Computed values

Calculations on a Ga atom (bonded to 4 O; 2.97 Å from the defect) at an O vacancy holding one H (charge -1; as H on metal; the missing O was bonded to 2 In and 2 Zn; nearest metals Zn at 2.1 Å, In at 2.2 Å, In at 2.3 Å, Zn at 2.3 Å and Ga at 3.4 Å) in amorphous InGaZnO4 of low density (5.24 g/cm³) with r2SCAN (remark: not checked against measurements; a learned potential made the glass; it may ionize in a larger cell; metals trap two of the electrons, and in HSE06 such forms are almost never as stable as charge +1; without the cell's charged background, about 0.2 eV higher per unit of positive charge; with the core hole its sign may differ) yield an initial-state Ga 1s core-level shift (CLS) from the mean Ga binding energy in the defect-free film of 0.06 eV and a Ga 1s binding energy shift in the initial-state approximation, relative to the same atom without the defect of 0.09 eV.